Simulation summary

crystal & case & method & remark & result \\
\hline
α-cristobalite SiO2(101) with 4.9 single silanols per nm² & reaction O-AlEt2* + O3 → O-AlEt(OOOEt)* (oxidant's insertion; following O-H* + AlEt3 → O-AlEt2* + C2H6; the grafted Al is bonded to one O and one OH of the surface), 1.63 nm² cell & r²SCAN+rVV10 & not checked against measurements; a barrierless path may exist; a lower path may exist; a spin crossing wasn't calculated; its electronic state is in doubt; one determinant describes ozone poorly & transition-state energy relative to the separated reactants -1.38 eV; reverse barrier 2.55 eV \\
amorphous CaMgSi$_2$O$_6$ network & reaction Si-O + NH3 → Si-NH2 + H-O of one molecule with one Si-O bond, minimum over the sampled bonds of this type & PBE0-D3(BJ) on r²SCAN+rVV10 geometries & barely checked against measurements; a learned potential made the glass; probably about 0.2 eV too low, to judge by coupled cluster on molecules; the search is unsure in glasses with a metal & relative TS energy ΔE$_{TS}$ (w.r.t. the gas-phase reactant and guest-free glass) 1.06 eV \\
hydrogenated amorphous silicon carbide (SiC:H) with 42% H (modelled as Si40C44H60) & reaction Si-C + H2S → Si-SH + H-C of one molecule with one Si-C bond, at one 1.89 Å bond picked for a low product, with the attacked Si bonded to 4 C, and the leaving C to 1 H and 3 Si at angles of 84°, 113° and 116° to the bond & rev-vdW-DF2 on r²SCAN+rVV10 geometries & barely checked against measurements; the glass is a bond-switching model; probably about 0.2 eV too low, to judge by coupled cluster on molecules; the highest of 2 saddles & relative TS energy ΔE$_{TS}$ (w.r.t. the gas-phase reactant and guest-free glass) 1.81 eV; reaction barrier measured from the molecule's most stable state beside the bond 1.61 eV \\
amorphous Al2SiO5 & reaction Al-O + HCl → Al-Cl + H-O of one molecule with one Al-O bond, at one 1.75 Å bond picked as typical, with the attacked Al bonded to 4 O, and the leaving O to 1 Si and 2 Al at angles of 116° and 150° to the bond & r²SCAN on r²SCAN+rVV10 geometries & barely checked against measurements; a learned potential made the glass; probably about 0.2 eV too low, to judge by coupled cluster on molecules; the search is unsure in glasses with a metal; the attacked bond doesn't fully break; a higher saddle may lie on the way & relative TS energy ΔE$_{TS}$ (w.r.t. the gas-phase reactant and guest-free glass) 4.48 eV; reaction barrier measured from the molecule's most stable state beside the bond 0.55 eV \\